r2SCAN gives Ga1 V1 Zn1 (P63/mmc, #194) (at 1.5 GPa) a near-Fermi-level density of states (DOS, window half-width ≈ 0.2 eV) of 0.561 states/eV per atom, a spin polarisation of the electronic states near the Fermi level of 9.21 % and a maximum local spin moment of 1.578 Bohr magnetons.
LDA gives NiIrCu6 (P4/mmm) a near-Fermi-level density of states (DOS, window half-width ≈ 0.2 eV) of 0.728 states/eV per atom.
WC predicts that Ba1 Cd1 Pt1 (P4/nmm, #129) (remark: doubtful) has a near-Fermi-level density of states (DOS, window half-width ≈ 0.2 eV) of 0.302 states/eV per atom.
rev-vdW-DF2 gives Ge3Te4 (R-3m) (at 4 GPa) a near-Fermi-level density of states (DOS, window half-width ≈ 0.2 eV) of 0.510 states/eV per atom.
r2SCAN gives zirconium monotelluride (Fm-3m, #225) a near-Fermi-level density of states (DOS, window half-width ≈ 0.2 eV) of 1.016 states/eV per atom, a Fermi-surface average of vF of 5.923 10⁵ m/s, a shear modulus (VRH average) of 29.02 GPa, a Young's modulus (Voigt–Reuss–Hill average) of 78.70 GPa, an energy relative to the P-6m2 phase of 429.7 meV per atom and a ν (Hill average) of 0.356.
WC gives Mn1 Ru3 W2 (P4/mmm, #123) (remark: not the ground state) a near-Fermi-level density of states (DOS, window half-width ≈ 0.2 eV) of 0.998 states/eV per atom and a spin polarisation of the electronic states near the Fermi level of 0.78 %.
r2SCAN gives Au3 Ca2 In2 Pd1 (P3m1, #156) (at 2 GPa) a near-Fermi-level density of states (DOS, window half-width ≈ 0.2 eV) of 0.450 states/eV per atom.
HSE06 gives Re1 Sn1 Te4 (C2/m, #12) a near-Fermi-level density of states (DOS, window half-width ≈ 0.2 eV) of 0.412 states/eV per atom, a spin polarisation of the electronic states near the Fermi level of 1.78 % and a maximum local spin moment of 1.775 Bohr magnetons.